Q: What does DFT (r2SCAN) give for As2Pt5 (C2/c)?
A: The states at the Fermi level per eV per atom of its element (Pt 5d) is 0.41, the states at the Fermi level per eV per atom of its element (As 4s) is 0.081 and the states at the Fermi level per eV per atom of its element (As 4p) is 0.29.